| compound | space group | case | functional | ionisation energy [eV] | experimental value |
|---|---|---|---|---|---|
| 15R-SiC(11-20) surface | - | top layer SiC, then SiC, from the bulk band edges | HSE | 6.46 | SiC (phase not stated): ionisation energy = 6.5 eV (approximate value) |
| double perovskite Ca2FeOsO6(010) surface | P2_1/c, monoclinic | top layer half a plane of O, then half a plane of O, Ca, O, FeOs, O, Ca, 2 O, 2 O and Ca, from the bulk band edges | r2SCAN+U | 5.14 | - |